Calculated properties

PBEsol run on tetragonal ordered Mg0.25Hg0.5Zn0.25S (I-42m) finished: softest optical mode frequency at q = 0 (negative if unstable) = 34.75 1/cm
r2SCAN run on rhombohedral ordered Mg0.25Cd0.25Zn0.5O (R3m) finished: softest optical mode frequency at q = 0 (negative if unstable) = 41.30 1/cm, average lattice thermal conductivity at 300 K = 14.80 W/(m K), in-plane (⊥ c) lattice thermal conductivity at 300 K = 19.08 W/(m K), lattice thermal conductivity (κxx + κyy + κzz)/3 at 300 K with one isotope per element = 15.80 W/(m K)
SOGGA run on orthorhombic GaRuMg (Pmmm) finished: softest optical mode frequency at q = 0 (negative if unstable) = 143.1 1/cm
PBEsol run on In3AlSe6 (R3), +1.5% biaxial strain in the (0001) plane finished: softest optical mode frequency at q = 0 (negative if unstable) = 51.87 1/cm
GFN1-xTB (tight binding) run on 1T-NbSe2 finished: softest optical mode frequency at q = 0 (negative if unstable) = 103.3 1/cm
SevenNet-l3i5 (machine-learned potential) run on hexagonal RhScSi (P-62m) finished: softest optical mode frequency at q = 0 (negative if unstable) = 77.05 1/cm
r2SCAN run on monoclinic Sc4AsSb2Bi (P2/m), (001) biaxial strain, ε = -3.6% finished: softest optical mode frequency at q = 0 (negative if unstable) = 69.71 1/cm
PBEsol run on GaAl6Sb7 (I-4m2) finished: softest optical mode frequency at q = 0 (negative if unstable) = 37.99 1/cm
r2SCAN run on orthorhombic perovskite ScYO3 finished: softest optical mode frequency at q = 0 (negative if unstable) = 95.65 1/cm, mean high-frequency relative permittivity = 4.346, direction-averaged n(0) = 2.085
PBEsol run on rhombohedral Lu2AsTe (R-3m) finished: softest optical mode frequency at q = 0 (negative if unstable) = 98.96 1/cm
r2SCAN run on orthorhombic HfSi3C4 (Amm2), in the TiSi3C4 lattice finished: softest optical mode frequency at q = 0 (negative if unstable) = 136.3 1/cm
r2SCAN+D3(BJ) run on ZrTiBr8 (P2), on the lattice of HfZrBr8 finished: softest optical mode frequency at q = 0 (negative if unstable) = 27.12 1/cm
PBEsol run on tetragonal Li2KSbS4 (I-42m), under +1.5% shear between [110] and [001] finished: softest optical mode frequency at q = 0 (negative if unstable) = 82.16 1/cm, mean high-frequency relative permittivity = 4.721, direction-averaged n(0) = 2.173
HISS run on Pd4SnBi (F-43m) finished: softest optical mode frequency at q = 0 (negative if unstable) = -97.37 1/cm
r2SCAN run on orthorhombic ordered Sn0.5Si0.5HfO4 (Cmmm) finished: softest optical mode frequency at q = 0 (negative if unstable) = 79.31 1/cm
rVV10 run on trigonal SnTiO (P3m1), in the HfSnO lattice finished: softest optical mode frequency at q = 0 (negative if unstable) = 47.95 1/cm
EAM (force field) run on hexagonal Pt5W (P-62m), at 6 gigapascals finished: softest optical mode frequency at q = 0 (negative if unstable) = 61.19 1/cm
HSE06 run on gamma-PbCsI3 (Pnma), +1% (001) biaxial strain, out-of-plane dimension fixed finished: softest optical mode frequency at q = 0 (negative if unstable) = 14.15 1/cm
HSE06 run on orthorhombic PdNb2 (Fmmm), (100) biaxial strain, ε = -0.5% finished: softest optical mode frequency at q = 0 (negative if unstable) = 87.17 1/cm
PBEsol run on tetragonal ZnCuTi2 (I4/mmm) finished: softest optical mode frequency at q = 0 (negative if unstable) = 160.1 1/cm
rVV10 run on monoclinic Se2Te (C2) (remark: doubtful: it relaxed to a cell whose proportions differ from the given one's by over 8%) finished: softest optical mode frequency at q = 0 (negative if unstable) = 98.92 1/cm
r2SCAN run on CsKBrI (R3m), -1% uniaxial strain along [0001] finished: softest optical mode frequency at q = 0 (negative if unstable) = 54.36 1/cm, mean high-frequency relative permittivity = 2.599, direction-averaged n(0) = 1.612, birefringence Δn (ne − no) = 0.004
HSE06 run on rhombohedral K3Rb3TeS2Se3 (R3), uniaxial strain ε = +1.5% along [1-100] finished: softest optical mode frequency at q = 0 (negative if unstable) = 40.34 1/cm
MACE-MPA-0 (machine-learned potential) run on Ag2In3 (P-3m1) finished: softest optical mode frequency at q = 0 (negative if unstable) = 47.70 1/cm